Calculated properties

Within HSE06 ΔSCF on r²SCAN+rVV10 geometries, a C atom (in C6H19AlHfN3O2; bonded to 3 H and N; one of 6 alike) of the adsorbed product of the step Al-O-H* + Hf(NMe2)4 → Al-O-Hf(NMe2)3* + HNMe2 (earlier: AlMe3 monomer binds at O-H and loses Me as CH4, then H2O replaces the grafted group's Me with OH, releasing CH4 (twice)) on α-cristobalite SiO2(101) with 4.9 single silanols per nm² (coverage 0.61 per nm²) (remark: not checked against measurements; the product may have lower forms) is found to have a C 1s XPS peak shift in binding energy, with C bonded to 3 H and one N in vapor-phase Hf(NMe2)4 set to zero of -0.11 eV.
A C atom (bonded to 2 O and C, and to O of the surface) of intact adsorbed CF3COOH on amorphous HfO2 with 6.7 OH per nm² (coverage 0.84 per nm²) was studied in r²SCAN ΔSCF on r²SCAN+rVV10 geometries (remark: not checked against measurements; one small patch, and a learned potential made the glass; at best metastable, as a reacted form is lower; a bond of the surface opens), where its BE(C 1s) − BE(C 1s, C bonded to 2 O and C in CF3COOH gas) equals -2.38 eV, its C 1s chemical shift in the initial-state approximation, referenced to carbon bonded to 2 O and one C in the free CF3COOH molecule equals -0.43 eV and its ΔBE_final-state(C 1s) vs. C bonded to 2 O and C in CF3COOH(g) equals -1.95 eV.
Within PBEsol ΔSCF on r²SCAN+rVV10 geometries, a C atom (in C8H11O2Si; bonded to H and 2 C; one of 5 alike) of the adsorbed product of the step N-H* + SiPh(OMe)3 → N-SiPh(OMe)2* + MeOH on β-Si3N4(0001) slab terminated by 6.0 NH2 and 6.0 NH per square nanometer of surface (coverage 0.67 per nm²) (remark: not checked against measurements; the product may have lower forms) is found to have a core-level C 1s binding-energy shift (relative to C bonded to H and 2 C in gaseous SiPh(OMe)3, 1.39 and 1.40 Å from its heavy neighbours) of -1.10 eV.
A C atom (in C2H5; bonded to 2 H and C, and to 2 Ru of the surface) of reacted EtI (split into C2H5 (on Ru) and I (on Ru)) on bare Ru(0001) surface (coverage 0.99 per nm²) was studied in r²SCAN ΔSCF on r²SCAN+rVV10 geometries (remark: not checked against measurements; other products may be lower), where its core-level C 1s binding-energy shift (relative to C bonded to 2 H, C and I in gaseous EtI, after adding the adsorbate-free surface's work function) equals -2.64 eV, its initial-state part of the C 1s shift (relative to C bonded to 2 H, C and I in gaseous EtI, after adding the adsorbate-free surface's work function) equals 0.36 eV and its final-state (screening) part of the C 1s shift (relative to C bonded to 2 H, C and I in gaseous EtI, after adding the adsorbate-free surface's work function) equals -3.00 eV.
A C atom (in C4H10Ga; bonded to 2 H, C and Ga; one of 2 alike) of reacted GaEt3 (split into C4H10Ga (on O) and C2H5 (on Mo)) on Mo(110) with half a monolayer of O adsorbed at three-fold hollows in a (2×1) pattern (coverage 0.89 per nm²) was studied in RPBE ΔSCF on r²SCAN+rVV10 geometries (remark: not checked against measurements; other products may be lower), where its core-level C 1s binding-energy shift (relative to C bonded to 2 H, C and Ga in gaseous GaEt3, after adding the adsorbate-free surface's work function) equals -0.47 eV.
Within HSE06 ΔSCF on r²SCAN+rVV10 geometries, a C atom (bonded to H, 2 C and Hf; one of 5 alike) of intact adsorbed HfCp(NMe2)3 on bare Si(100), with buckled dimers (p(2×2)) (coverage 0.85 per nm²) (remark: not checked against measurements; partly dissociated, with a bond stretched by over 18%; less sure, as electrons probably drifted into a level that the hole pulls down) is found to have a C 1s ΔBE relative to C bound to H, 2 C and Hf in gaseous CpHf[N(CH3)2]3 of 0.38 eV.
A C atom (in C13H17HfO; bonded to 3 H and O) of the adsorbed product of the step O-H* + Hf(MeCp)2Me(OMe) → O-Hf(MeCp)2(OMe)* + CH4 on hydroxylated α-Al2O3(0001) termination with 15.3 μ-OH/nm² (coverage 0.73 per nm²) was studied in r²SCAN ΔSCF on r²SCAN+rVV10 geometries (remark: not checked against measurements; the product may have lower forms), where its core-level C 1s binding-energy shift (relative to C bonded to 3 H and O in gaseous Hf(MeCp)2Me(OMe)) equals -1.21 eV, its initial-state part of the C 1s shift (relative to C bonded to 3 H and O in gaseous Hf(MeCp)2Me(OMe)) equals -0.35 eV and its final-state (screening) part of the C 1s shift (relative to C bonded to 3 H and O in gaseous Hf(MeCp)2Me(OMe)) equals -0.86 eV.